{"compound": "melt-quenched amorphous InGaZnO4 (quench rate 270 K/ps)", "system": "O atom (of a hydroxyl; neighbours Ga at 2.02 Å (which has 5 O), Zn at 2.07 Å (5 O), In at 2.23 Å (5 O); H at 0.974 Å; 0.97 Å from the defect) at interstitial H (charge +1; as a hydroxyl; nearest metals Zn at 2.6 Å, Ga at 2.7 Å, In at 2.7 Å, Zn at 2.7 Å and Zn at 2.8 Å)", "method": "LAK on r2SCAN geometries", "remark": "such values missed their lab check; a learned potential made the glass", "¹⁷O C_Q [MHz]": -6.25, "asymmetry parameter η of the electric field gradient tensor": 0.36}